Calculated properties

L12 Mn₃Ge (Pm3̄m), under uniaxial strain of +2.4% in the [001] direction, other dimensions fixed | GGA-PBEsol | total magnetic moment per atom: 1.27 μB/atom; vs lab value: unstrained Mn3Ge (D0_22, I4/mmm): saturation moment per atom = 0.23 μB (298 K, composition Mn3.4Ge)
tetragonal TbOF (P4/nmm) | PBEsol+SOC | total magnetic moment per atom: 1.98 μB/atom
ilmenite-type MnNiO3 (R-3), -3% biaxial strain in the (0001) plane, other dimensions held | HSE | total magnetic moment per atom: 0.20 μB/atom; vs lab value: unstrained MnNiO3 (ilmenite, R-3): saturation moment per atom = 0.14 μB (approximate, per formula unit)
trigonal VInSbF₆ (P3), (0001) in-plane biaxial strain of +2%, no out-of-plane cell relaxation | LDA | total magnetic moment per atom: 0.33 μB/atom